Computed values

crystal & symmetry & experiment & functional & remark & result \\
\hline
calcium iodide (0001)/KNdTe$_{2}$(0001) stack & - & - & r2SCAN+rVV10 with HSE06 band edges & 4f levels left out & valence band step from KNdTe$_{2}$ to CaI$_{2}$ -4.10 eV; conduction band step from KNdTe$_{2}$ to CaI$_{2}$ -1.41 eV \\
MoFeP & Pnma & - & r²SCAN & - & formation energy -0.5 eV per atom \\
magnesium germanium arsenide (100)/lithium selenide (110) stack & - & - & r2SCAN+rVV10 with HSE06 band edges & - & valence band step from Li$_{2}$Se to MgGeAs$_{2}$ 1.57 eV; conduction band step from Li$_{2}$Se to MgGeAs$_{2}$ -0.597 eV \\
Fm-3m CsF(110) on Ibam Ba2ZnSb2(010) & - & - & r2SCAN+rVV10 with HSE06 band edges & - & valence band step from Ba$_{2}$ZnSb$_{2}$ to CsF -6.08 eV; conduction band step from Ba$_{2}$ZnSb$_{2}$ to CsF 0.651 eV \\
P63/mmc AuSn(10-11) on I4/mmm Sr4P2O(001) & - & - & r2SCAN+rVV10 with HSE06 band edges & this method failed a lab check: a barrier's change between two metals on one substrate & n-type Schottky barrier height 0.764 eV; p-type Schottky barrier height 1.14 eV \\
Fm-3m HfN(100) on I-42d CuBSe2(101) & - & - & r2SCAN+rVV10 & this method failed a lab check: work of separation & interface separation energy 1.49 J m⁻² \\
LuBiTe$_{3}$ homobilayer & - & - & r2SCAN+rVV10 & - & normal stiffness 36.2 GPa/nm; k$_{s}$ 12.1 GPa/nm; interlayer gap d$_{gap}$ (nucleus to nucleus) 3.26 Å \\
sodium yttrium sulfide (10$\bar{1}$4)/calcium sulfide (100) stack & - & - & r2SCAN+rVV10 with HSE06 band edges & - & valence band step from CaS to NaYS$_{2}$ -0.140 eV; conduction band step from CaS to NaYS$_{2}$ -0.354 eV \\
MnGa(001) deposited on antimony trisulfide (100) & - & - & r2SCAN+rVV10 & this method failed a lab check: work of separation & interface separation energy 2.22 J m⁻² \\
HoHg(110) deposited on Sr$_{2}$GeSe$_{4}$(010) & - & - & r2SCAN+rVV10 & - & closest atomic contact across the interface 2.70 Å; interface dipole barrier 1.31 eV \\
rhombohedral indium monoselenide (0001) deposited on silver indium sulfide (101) & - & - & r2SCAN+rVV10 & - & interface separation energy 0.232 J m⁻²; closest atomic contact across the interface 3.24 Å; interface dipole barrier -0.185 eV \\
xenon(111) deposited on GST124(0001) & - & - & r2SCAN+rVV10 & - & interface separation energy 0.176 J m⁻²; closest atomic contact across the interface 4.37 Å; interface dipole barrier -0.133 eV \\
Sb$_{2}$Te(0001) deposited on α-W(110) & - & - & r2SCAN+rVV10 & - & interface separation energy 1.87 J m⁻²; closest atomic contact across the interface 2.64 Å; work function of Sb$_{2}$Te minus that of W -0.393 eV \\
double perovskite Ba$_{2}$InSbO$_{6}$ & - & Ba2InSbO6 (tetragonal): density = 7.33 g/cm³ & r²SCAN & - & mass per unit volume 7.08 g cm⁻³; energy relative to competing phases -73 meV atom⁻¹; cohesive energy per atom 5.02 eV per atom \\
GaAs/Al0.875Ga0.125As0.25P0.75 on GaAs(001) & - & - & HSE06 with spin–orbit coupling & - & conduction band step from GaAs to Al$_{0.875}$Ga$_{0.125}$As$_{0.25}$P$_{0.75}$ -0.181 eV; valence band step from Al$_{0.875}$Ga$_{0.125}$As$_{0.25}$P$_{0.75}$ to GaAs 0.733 eV; theoretical E$_{g}$(GaAs) 1.30 eV; theoretical E$_{g}$(Al$_{0.875}$Ga$_{0.125}$As$_{0.25}$P$_{0.75}$) 1.86 eV \\
zinc oxide (11$\bar{2}$0) deposited on Mg$_{3}$P$_{2}$O$_{8}$(011) & - & - & r2SCAN+rVV10 & - & interface separation energy 0.771 J m⁻²; closest atomic contact across the interface 1.99 Å; interface dipole barrier -0.536 eV \\